Calculations on La3Ni4 (space group Cmcm) with r²SCAN yield an ε2 at 3 eV excluding the intraband (Drude) term of 16 and an ε2 at 5 eV excluding the intraband (Drude) term of 6.9.
With r²SCAN, we obtain for AgInCr2O8·2H2O (space group P-1) an electron effective mass along an axis tilted 9 degrees from [11̄0] of 2.3 m0, a [111]-direction electron mass of 4.1 m0 and an electron effective mass along an axis tilted 16 degrees from [111̄] of 5.9 m0.
With r²SCAN, we obtain for Ca2VIr3 (space group P63/mmc) a product of resistivity and electron mean free path along the least favourable axis of 18.4 ×10⁻¹⁶ Ω m².
Calculations on tetragonal IrMn₄V₅ (space group P4/mmm) with r²SCAN yield a Drude plasma energy ħΩ_p of 4.03 eV, a root-mean-square Fermi velocity of 3.80 ×10⁵ m/s, a ρ·λ of 13.4 ×10⁻¹⁶ Ω m², a min. plasma freq. of 3.75 eV, a Drude plasma energy (maximum over directions) of 4.54 eV and a resistivity–mean free path product along the best axis of 13.1 ×10⁻¹⁶ Ω m².
With r²SCAN, we obtain for triclinic europium orthoborate (EuBO₃) (space group P1̄) an elastic stiffness C11 of 229 GPa, an elastic stiffness C12 of 79.0 GPa, an elastic stiffness C13 of 71.6 GPa, an elastic stiffness C22 of 216 GPa, an elastic stiffness C23 of 51.3 GPa and an elastic stiffness C33 of 227 GPa.
Calculations on triclinic C₁₂H₁₈Dy₂N₂NiO₂₀ (space group P1̄) with r2SCAN+U+rVV10 yield an average Bader volume per N atom of 10.3 Å^3, an average Bader volume per H atom of 4.0 Å^3, an average Bader volume per Dy atom of 13.0 Å^3, an average Bader volume per Ni atom of 9.0 Å^3, an average Bader volume per C atom of 6.0 Å^3 and an average Bader volume per O atom of 16.4 Å^3.
With r²SCAN, we obtain for monoclinic InPd₃Ti (space group C2/m) a cell volume per atom of 16.0 A^3/atom.
With r2SCAN+U, we obtain for trigonal Br₆CdNaNp (space group P3̄1c) a Np atomic magnetic moment μ(Np) of 3.78 μB.
With r2SCAN+rVV10, we obtain for orthorhombic ORb₄Se (space group Fddd) a theoretical Eg^dir of 1.54 eV.
Calculations on monoclinic barium gallate (BaGa₂O₄) (space group Cc) with r²SCAN yield a K/μ of 2.39, a longitudinal sound velocity of 3.69 km/s, a shear sound velocity of 1.91 km/s, an average sound velocity of 2.14 km/s, a θD of 251 K and a κph,min of 0.65 W m-1 K-1.
With r²SCAN, we obtain for monoclinic Co₅FeIr₆ (space group P2/m) a net magnetic moment μ of 0.00 μB/atom.
Calculations on the 237Np Mössbauer spectrum of Li2PaNpO6 (space group R-3) with r²SCAN yield a Np isomer shift δ (vs. NpAl₂) of -38 mm/s.